Ru(0001) (clean surface), reaction Ru(tmm)(CO)3 → Ru(tmm)(CO)2* + CO* (Ru(tmm)(CO)3 = tricarbonyl(trimethylenemethane)ruthenium) at a full inhibitor layer of 1-octanethiol (bound by OctSH → C8H17S* + ½ H2; 5.7 per nm²), 1.57 nm² supercell
functional: optB88-vdW//r2SCAN+rVV10
remark: not checked against measurements; a higher saddle may lie on the way; an unconfirmed saddle; the inhibitors move aside, over an unknown barrier
transition-state energy (relative to the separated reactants): 2.53 eV
activation barrier (from the adsorbed state): 2.95 eV
shift of the transition-state energy by the inhibitor (inhibited less uninhibited surface, each at its best site): 5.68 eV

amorphous HfO2 with 6.7 OH per nm², reaction [C2H5S2]* + HfCl4 → Cl* + [C2H5S2]HfCl3 at a full inhibitor layer of 1,2-ethanedithiol (bound by ethanedithiol + OH* → C2H5S2* + H2O; 3.3 per nm²), 1.19 nm² cell
functional: optB88-vdW//r2SCAN+rVV10
remark: not checked against measurements; an unconfirmed saddle; one patch of a glass that a learned potential made
transition-state energy (relative to the separated reactants): -0.69 eV
activation barrier (from the adsorbed state): 0.51 eV

NiAl(110) (clean surface), reaction [C4H9S]* + MoCl5 → Cl* + [C4H9S]MoCl4 at a full inhibitor layer of butanethiol (bound by BuSH → C4H9S* + ½ H2; 6.5 per nm²), 0.92 nm² supercell
functional: optB88-vdW//r2SCAN+rVV10
remark: not checked against measurements; an inhibitor lifts off the surface, over an unknown barrier; from a constrained structure, not a true saddle; includes a rearrangement of the surface; the top is only an upper limit; the top may be a constrained point on the way into the layer
transition-state energy (relative to the separated reactants): 0.94 eV

W(110) (clean surface), reaction Hf(NMe2)4 → C8H23HfN4* + H* (by C-H scission; Hf(NMe2)4 = tetrakis(dimethylamido)hafnium) at a full inhibitor layer of 1-hexene (bound by BuCHCH2 → C6H11* + ½ H2; 3.4 per nm²), less one molecule per cell,, 1.48 nm² supercell
functional: rev-vdW-DF2//r2SCAN+rVV10
remark: not checked against measurements
transition-state energy (relative to the separated reactants): 0.18 eV
activation barrier (from the adsorbed state): 0.97 eV
shift of the transition-state energy by the inhibitor (inhibited less uninhibited surface, each at its best site): 3.22 eV
reaction energy (from the separated reactants to the adsorbed products): -0.43 eV